Simulation summary

According to r2SCAN + dilute-defect thermodynamics, yttrium monosilicide (YSi) [Cmcm] (0.2 at% Y above stoichiometry) (remark: this method missed its lab check on diffusion in compounds) has an effective diffusion activation energy, Si vacancy mechanism, c direction, 300 °C, including vacancy formation and migration of 1.27 eV, an effective diffusion activation energy, Y vacancy mechanism, c direction, 300 °C, including vacancy formation and migration of 5.99 eV, an Ea = E_f + Em for diffusion along [001] mediated by Y antisite-vacancy pairs at 300 °C, effective value of 2.47 eV and an effective activation energy of Y interstitial diffusion along the c axis at 300 °C (formation + migration) of 6.04 eV.
At the HSE06-D3(BJ)//r2SCAN+rVV10 level, the reaction Si-H* + MoO2Cl2 → Si-MoO2Cl* + HCl on Si(110), with one H on each top Si atom (1.25 nm² cell) (remark: r2SCAN+rVV10 missed its lab check on barriers; a higher saddle may lie on the way; a spin crossing wasn't calculated; from a constrained structure, not a true saddle) shows an Ea from the adsorbed state of 0.72 eV and a ΔE‡ relative to the separated reactants of 0.21 eV.
According to PBE0-D3(BJ), the gas-phase reaction Rh(tfac)3 → Rh(tfac)2 + tfac (tfac: trifluoroacetylacetonato) (remark: not checked against measurements) has a bond dissociation enthalpy, ΔH_298 of 285.0 kJ mol⁻¹ and a reaction entropy at 298 K and 1 bar of 238 J/(mol K).
At the HSE06 hybrid DFT level, Ti replacing Si complexed with a C-site vacancy in 4H-carborundum [P63mc] (4H polytype, charge -1, spin 1/2, on the hexagonal site of C and the quasi-cubic site of Si, about Cs symmetry, nucleus: Si with 4 C at 1.88 to 1.89 Å, 5.18 Å from the atom with the most spin, mean of 2 alike) (remark: the isotropic part lacks core polarization) shows a ²⁹Si HFC Axx (principal value of smallest magnitude) of -24.9 MHz, a middle principal silicon-29 HFC value by magnitude of -25.5 MHz and a ²⁹Si HF tensor principal value Aii (largest in magnitude) of -34.7 MHz.
According to GGA-PBEsol, tungsten atoms randomly occupying silicon lattice sites in tungsten silicide (WSi2) [I4/mmm] (Si-site fraction 18%, overall site fraction 12.2/100) (remark: a cell changed shape, which a film might not allow) has a typical nearest-neighbour W–W separation of 2.67 Å, a typical interatomic distance from tungsten to the closest silicon atom of 2.56 Å and a typical nearest-neighbour Si–Si separation of 2.60 Å.
According to harmonic transition-state theory on RPBE//rev-vdW-DF2, the Al(CH3)2Cl* + TiBr4* → Al(CH3)2BrCl* + TiBr3* step on the (110) surface of Al3Ti with Al termination (remark: an adsorbate has partly split; the program warned about an electronic state; only an estimate, as no saddle converged) has a log₁₀(k1/s⁻¹), forward step, per site with θ = 1 for each adsorbed reactant, T = 200 °C of 8.2, a log₁₀(k1/s⁻¹), forward step, per site with θ = 1 for each adsorbed reactant, T = 300 °C of 9.1 and a log₁₀(k1/s⁻¹), forward step, per site with θ = 1 for each adsorbed reactant, T = 400 °C of 9.8.
At the RPBE on r2SCAN geometries level, solute Pt atoms in moly disilicide (MoSi2) [I4/mmm] (rich conditions defined by equilibrium with the elemental solids or by vacancy formation energies falling to zero, other intermetallic or compound phases disregarded) (remark: not checked against measurements; may not be converged with the cell's size; this route is in doubt) shows a Q_int (equilibrium, Mo-rich, from the most stable site) of 5.38 eV and a Q_int (equilibrium, Si-rich, from the most stable site) of 6.19 eV.
At the HSE06 hybrid DFT level, C in an interstitial position in β-trisilicon tetranitride (charge 0, spin 1, about Cs symmetry, nucleus: N with 3 Si at 1.72 to 1.74 Å, 4.03 Å from the atom with the most spin, mean of 2 alike) shows a smallest-magnitude principal value of the ¹⁴N hyperfine tensor of 0.73 MHz, a principal component of A(¹⁴N) with the second-largest magnitude of 0.78 MHz, a ¹⁴N HFC tensor principal value of greatest magnitude of 2.08 MHz and a core-polarization correction to the ¹⁴N Fermi-contact hyperfine coupling of -0.34 MHz.
According to PBEsol on HSE06 geometries, Ga replacing Si in alpha-quartz silicon dioxide [P3221] (charge +1, spin 1, about C1 symmetry, nucleus: O with 2 Si at 1.60 to 1.64 Å, 2.48 Å from the atom with the most spin) (remark: HSE06, which gave the structure, may spread the hole too far) has a ¹⁷O A_iso of -4.06 MHz, an anisotropic part b of the ¹⁷O hyperfine interaction (A∥ = a_iso + 2b) of -9.29 MHz, a nuclear quadrupole coupling constant of ¹⁷O of -4.08 MHz and a spin density integrated over the atom's Voronoi cell of 0.113 electrons.
According to transition-state theory on optB88-vdW//r2SCAN+rVV10 (no better than guessing on published processes), the initial uptake of (1-ethyl-1,4-cyclohexadiene)(ethylbenzene)ruthenium after the inhibitor acetylacetone (enol) (100 Pa; a layer with a one-molecule gap in each cell wherever it stays) on bare TiN(100) versus amorphous Si3N4 with 4.3 NH2 and 4.3 NH per nm² (precursor at 10 Pa) (remark: r2SCAN+rVV10 missed its lab check on sticking probabilities; first steps on ideal surfaces, not a film's selectivity; one patch of a glass that a learned potential made; the slab has a lower form; this approach missed its lab check on selectivity; uptake on Si3N4 is rough; uptake on TiN(100) is rough) has a base-10 logarithm of the TiN(100)-to-Si3N4 uptake rate ratio at 150 °C of 0.3, a base-10 logarithm of the TiN(100)-to-Si3N4 uptake rate ratio at 250 °C of -1.0 and a base-10 logarithm of the TiN(100)-to-Si3N4 uptake rate ratio at 350 °C of -1.9.
At the B3LYP-D4/C-PCM level, the intermediate in the aqueous cleavage of the Si-C bond of Si(OH)F2-CH3 (a cluster model of a low-k organosilicate) by acid hydrolysis with H3O⁺ (3 further explicit waters, etchant at 1 mol/L, associative path; at this point: adduct) shows a distance between the central Si and the leaving C of 1.846 Å.
At the r2SCAN-D4//ωB97X-D3(BJ) level, the gas-phase ion-pair formation e⁻ + BMe2(iPr) → BMe2⁺ + iPr⁻ + e⁻ (remark: not checked against measurements) shows a thermochemical threshold at 0 K of 10.21 eV.
At the r2SCAN with a full core hole level, an O atom (of a hydroxyl; neighbours In at 2.16 Å (which has 6 O), In at 2.16 Å (6 O), Zn at 2.39 Å (5 O); H at 0.985 Å; 0.98 Å from the defect) at interstitial H (charge +1; as a hydroxyl; nearest metals Zn at 2.2 Å, In at 2.5 Å, In at 2.6 Å, In at 2.7 Å and In at 2.9 Å) in amorphous oxide with a metal composition of In:Ga:Zn = 10:1:1 (broadening of 1 eV, energy axis shifted so the ZnO peak matches experiment) (remark: such values missed their lab check; a learned potential made the glass) shows an O K-edge onset energy (σ = 0.25 Mb) of 533.26 eV, an O K-edge XAS intensity-weighted average energy (IWAE, 528–548 eV) of 539.30 eV, a location of the 1st of 2 maxima in the O K-edge absorption cross-section of 537.9 eV and an energy position of oxygen K-edge XANES peak 2 of 2 of 540.3 eV.
At the r2SCAN+rVV10//rev-vdW-DF2 level, the reaction BHOC(CH3)(CHC(CH3)(O))* → BOC(CH3)(CHC(CH3)(O))* + H* on Mo(110) (remark: the same calculation in rev-vdW-DF2 missed its lab check) shows a transition-state energy relative to the adsorbed reactant of 0.28 eV.
According to PBEsol ΔSCF on r2SCAN geometries, As on C's site next to O on C's site in C [Fd-3m] (charge +1, atom: C with 1 O at 1.42 Å and 3 C at 1.49 to 1.59 Å, 1.4 Å from the defect) (remark: such values missed their lab check) has a ΔBE(C 1s) vs. defect-free bulk of 2.65 eV.
At the optB88-vdW//rev-vdW-DF2 level, the reaction CH2NH2* → CH2NH* + H* on Si-terminated C54-TiSi2(111) (remark: not checked against measurements) shows a ΔEr (each adsorbed species calculated separately) of -0.28 eV.
At the LDA on r2SCAN+rVV10 geometries level, a short-circuited metal-ferroelectric-metal capacitor of P4mm BaTiO3(001) with MoO2-terminated SrMoO3(001) as the metal (17-cation-layer film, BaO termination, SrMoO3 (cubic perovskite) strained to the film lattice, abrupt monodomain model) (remark: the same calculation in HSE06 missed its lab check; carriers spilled into the film in r2SCAN+rVV10, so barriers and fields reflect a pinned band edge, not the interface) shows an EC − EF at the interface that the polarisation points away from of 0.14 eV, an electron SBH at the interface on the head side of the polarization vector of -0.33 eV, a hole barrier height for polarization directed away from the interface of 1.62 eV and a hole Schottky barrier height with polarization pointing toward the interface of 2.09 eV.
At the transition-state theory on r2SCAN+rVV10 level, the reaction Ru(tmm)(CO)3 → Ru(tmm)(CO)2* + CO* (Ru(tmm)(CO)3 = tricarbonyl(trimethylenemethane)ruthenium) at a full inhibitor layer of aniline (bound by aniline → aniline*; 1.8 per nm²) on bare platinum(111) (at a gas pressure of 10 Pa, in a 1.67 nm² simulation cell) (remark: not checked against measurements; from a constrained structure, not a true saddle; the inhibitors move aside, over an unknown barrier; the top may be a constrained point on the way into the layer; with estimated vibrations) shows a lg(r_net / s⁻¹) per site, competing pathways excluded, T = 150 °C of 0.7, a lg(r_net / s⁻¹) per site, competing pathways excluded, T = 250 °C of 0.2 and a lg(r_net / s⁻¹) per site, competing pathways excluded, T = 350 °C of -0.1.
According to CCSD(T)//ωB97X-D3(BJ), electron ionization of gaseous B(SiCl3)Cl2 with neutral loss of BCl2 to leave SiCl3⁺ and 2 free electrons (remark: not checked against measurements) has a thermochemical threshold at 0 K of 11.60 eV.
According to r2SCAN meta-GGA, a Ga atom (bonded to 4 O; to 5 O without the defect; 3.31 Å from the defect) at an O vacancy holding one H (charge +1; as H on metal; the missing O was bonded to 1 In, 1 Ga and 2 Zn; nearest metals Zn at 1.7 Å, Zn at 1.8 Å, Ga at 2.1 Å, In at 3.0 Å and Zn at 3.2 Å) in amorphous InGaZnO4 (cooled at 3 K/ps) (remark: such values missed their lab check; a learned potential made the glass; includes a lasting rearrangement of the glass) has a nuclear quadrupole coupling constant C_Q of ⁷¹Ga of 14.0 MHz and a η (EFG) of 0.79.
According to r2SCAN+SOC, Heusler Au2ZrIn [Fm-3m] (r2SCAN structure) has a mean Fermi velocity vF of 8.34 ×10⁵ m/s.
According to r2SCAN+SOC, LuNi2Si2 [I4/mmm] (remark: not checked against measurements) has a spin-summed Fermi surface area of 31.4 Å⁻², a mean Fermi velocity vF of 5.36 ×10⁵ m/s and a Fermi-level DOS per atom of 0.634 states/(eV atom).
According to r2SCAN+rVV10, the reaction 1/2 H2(g) → H(surface) on Ir(100) slab, initially bare, with H surface coverage of 20.4 atoms per square nanometre (1.18 nm² surface cell) (remark: this method missed its lab check) has a mean reaction energy between zero coverage and this coverage of -0.71 eV and an incremental reaction energy, averaged from 13.6 per nm² up to this coverage of -0.47 eV.
According to HSE06 hybrid DFT, Fe replacing Ti in anatase titania (charge -1, spin 5/2, about D2d symmetry, nucleus: Ti with 6 O at 1.87 to 1.99 Å, 3.75 Å from the atom with the most spin, mean of 4 alike) (remark: hardly checked against measurements for such a metal) has an isotropic HFCC of titanium-47 of -0.60 MHz and a ⁴⁷Ti anisotropic hyperfine coupling b (A∥ = a + 2b) of -0.19 MHz.
According to RPBE on rescaled r2SCAN geometries, H in an interstitial position in copper (Cu) [Fm-3m] (most favorable position, H 6-fold coordinated by Cu, with respect to H in gaseous H2) has an energy of solution ΔE_sol (ZPE not included) of 0.59 eV and an energy of solution corrected for zero-point vibrations using r2SCAN frequencies of 0.60 eV.
At the r2SCAN-D4//ωB97X-D3(BJ) level, gaseous Co(OSi(NH2)3)Cp (remark: a ground state's spin is unsure) shows an energy of the doublet relative to the quartet of -19.7 kJ/mol.
At the r2SCAN+rVV10 level, the layered Ruddlesden-Popper perovskite Ca3Zr2O7 ((001) film at 0% biaxial strain, space group Cmc21, the ideal Ruddlesden-Popper cell's axes a ≤ b) (remark: not checked against measurements) shows an average polar displacement of Zr along a of 0.040 Å, a site-averaged Zr polar displacement δb of 0.040 Å, a polar displacement parallel to c averaged over zirconium sites of 0.000 Å and an ionic contribution to the polarization based on formal charges of 13.9 μC/cm2.
At the ωB97M-V/SMD//B3LYP-D4 level, the attack of aqueous HF on GeH(SiH3)2–H (molecular model of SiGe) with Ge–H bond rupture (3 extra explicit H2O, [etchant] = 1 M, direct route, no adduct) (remark: this method missed its lab check; ωB97M-V's barriers for Ge and SiGe are far above those from measured etch rates) shows a Gibbs energy of activation at 25 °C taken as the largest increase from the reactants or any preceding minimum of 147.0 kJ mol⁻¹, a base-10 logarithm of the per-bond Eyring rate in s⁻¹ at 25 °C and an etchant concentration of 1 mol L⁻¹ of -13.0 and a base-10 logarithm of the second-order rate constant per bond in L/(mol·s) from the Eyring equation at 25 °C and infinite dilution of -13.0.
At the RPBE//rev-vdW-DF2 level, CCHC(O)CHCCHC/Ru(0001) (remark: the same calculation in rev-vdW-DF2 missed its lab check) shows a formation energy (gas-phase references: CH4, H2O, H2) of 9.40 eV.
At the rev-vdW-DF2 level, substitutional defect S_Te in an unsupported 2H-MoTe2 sheet one monolayer thick (remark: not checked against measurements) shows a formation energy when neutral (from α-S and solid Te) of -0.98 eV.
According to rev-vdW-DF2, the band of the O-H stretch of hydrogen-bonded OH bonded to two Hf (one mode per cell) at the reacting site after the step O-H* + O-HfCl3* → (O)2HfCl2* + HCl (earlier: HfCl4 binds at O-H and loses Cl as HCl) on hydroxylated monoclinic HfO2(-111) slab carrying 2.3 bridging and 2.3 terminal OH groups per square nanometer (cell area 1.3 nm²) (remark: not checked against measurements; the product may have lower forms) has an absolute IR intensity A per cell (E-field perpendicular to the surface) of 26 km/mol.
According to r2SCAN + Landauer transport, the Σ7 (321)[-111] symmetric tilt grain boundary in CsCl-type NiAl (remark: this method missed its lab check on pure metals' clean boundaries) has a RA product of 0.741 fΩ m², an average electron reflection coefficient of 43.6 % and a Landauer conductance per unit area of 0.5888 ×10¹⁵ S/m².